Calculated properties

| Crystal | Symmetry | Method | Theoretical band gap [eV] |
|---|---|---|---|
| ZrWC2 | P4/mmm | DFT-r2SCAN | 0.00 |